Calculated properties

crystal; space group; method; enthalpy of formation [eV atom⁻¹]
CaAg4MgO4; C2, no. 5; r²SCAN; -1.21
Sb2F5; C2; r²SCAN+rVV10; -2.38
La5Cr5O14; C2/c, no. 15; r²SCAN+U; -3.10
TaN2; P-1; r²SCAN; -1.08
Cu5AgP2; P4/nmm, no. 129; r²SCAN+rVV10; -0.07
InTaO; P4/nmm, no. 129; r²SCAN; -1.05
Fe2WO6; Cmc21, no. 36; r²SCAN+U; -1.83
Mn2Fe3NiGe2; P-4m2; r²SCAN; -0.06